Mg$_2$Zn$_5$CdO$_8$ in P1; r2SCAN; energy of formation: -1.9 eV per atom
MoSi2-type Hf$_2$Cu in I4/mmm, (110) surface plane, thickness t = 11.0 Å; revPBE; density of states within about 0.2 eV of the Fermi level: 0.905 states/eV per atom
gold(III) sulfide (Au$_2$S$_3$) in Fdd2, (010) surface plane, thickness t = 7.2 Å; PBE+D3; computed smallest direct gap: 0.553 eV
CoO, (001) film, about 12 Å thick, with Mg for the outermost Co; rVV10+U; work function: 3.8 eV
indium (In) in Cmce, (001) surface plane, thickness t = 12.6 Å; PBEsol (remark: doubtful); density of states within about 0.2 eV of the Fermi level: 0.371 states/eV per atom
MnRhP$_4$ in P2/m, (110) surface plane, thickness t = 9.7 Å; r2SCAN (remark: doubtful); work function: 5.1 eV
WC-type molybdenum phosphide, (11-20) surface plane, thickness t = 8.1 Å; LDA; density of states within about 0.2 eV of the Fermi level: 0.954 states/eV per atom
cobalt metastannate (CoSnO$_3$) in R-3; r2SCAN+rVV10; net moment: 0.6 μB per atom
LaPtIn in P-62m, (10-10) surface plane, thickness t = 6.7 Å; PBE; work function: 2.7 eV
magnesium germanium phosphide (MgGeP$_2$) in Pna2$_1$, substitutional gallium impurity at the germanium site, 1-in-8 replacement; r2SCAN; lattice constant a: 6.715 Å; lattice constant b: 8.117 Å; lattice constant c: 6.504 Å; mean distance from the doped site to its 4 nearest neighbours: 2.355 Å; change in volume per atom: 0.076 %
InGa$_2$Al$_2$As$_5$ in Cm, (010) surface plane, thickness t = 6.2 Å; PBE; electron affinity: 4.7 eV
WMoO6 in Pmn21, sheet, 2 layers; r2SCAN; ionization potential: 9.1 eV